When hexagonal Ta$_6$FeGa$_2$ (space group P$\bar{6}$2m) is calculated with DFT (r2SCAN), the unscreened Drude ħω_p is 3.75 eV, the lowest principal unscreened plasma frequency is 2.07 eV, the lowest volume plasmon energy E$_p$ is 20.58 eV, the solar energy absorption of an opaque layer is 42 %, the luminous transmittance of a 10 nm thick film is 20 % and the energy width ΔE of the hyperbolic window is 0.00 eV.

We ran DFT (r2SCAN) on tetragonal TiPd$_5$Sb (space group P4/mmm) and found that its average interband ε₂ between 800 and 2500 nm is 44.

When tetragonal NbCoRu$_2$ (space group P4/mmm) is calculated with DFT (r2SCAN), the NN Co–Ru separation is 2.68 Å and the NN Nb–Ru separation is 2.68 Å.

When BaCu2Te2Se6 (space group P-1) is calculated with r2SCAN+rVV10, the stiffness matrix element C$_{45}$ is -6.3 GPa, the stiffness matrix element C$_{46}$ is -2.6 GPa and the stiffness matrix element C$_{56}$ is 4.0 GPa.